We ran PBEsol at r2SCAN's lattice on interstitial O in alpha-quartz SiO2 in P3221 (charge -2, C1 symmetry, local vibrational mode: the only one, mainly a stretch of Si-O, in a phonon gap) (remark: its lab check passed, but had no case like this; may lie within the host's longitudinal optical band) and found that its harmonic frequency calculated in the 72-atom host supercell with one k-point is 895 cm⁻¹. When the band of the Ge-H stretch of GeH bonded to Ge and two Si (one mode per cell) at the reacting site after the step GeH4(g) → GeH3* + H* (at the two atoms of one dimer (bare Ge and bare Ge)) on Si(001)-2×1 with all other surface sites capped by H (2.4 nm² cell) is calculated with rev-vdW-DF2 (remark: the product may have lower forms), the ν̃_harm is 1977 cm⁻¹. We ran PBEsol at r2SCAN's lattice on the point defect N_Si in β-Si3N4 (charge -1, C1 symmetry, local vibrational mode: the 2nd highest of 2 found about its light atoms, mostly of atoms other than the defect's N, in a phonon gap) (remark: its lab check passed, but had no case like this; the defect has a further local mode, which wasn't calculated) and found that its ν_harm is 789 cm⁻¹. We ran RPBE on F_i-H_i in diamond-cubic Ge in Fd-3m (at the measured lattice, charge 0, C3v symmetry, local vibrational mode: the highest of 3, mainly a stretch of Ge-H) (remark: the structure may be metastable in r2SCAN; rough, as the stretch pulls hard on its neighbours) and found that its harmonic frequency calculated in the 64-atom host supercell with one k-point is 2027 cm⁻¹. When C_Al-Si_Al in sapphire (Al2O3) (charge +2, C3 symmetry, local vibrational mode: the highest of 2, 2-fold degenerate) is calculated with HSE06 at r2SCAN's lattice (remark: its lab check passed, but had no case like this), the harmonic frequency calculated in the 80-atom host supercell with one k-point is 1436 cm⁻¹.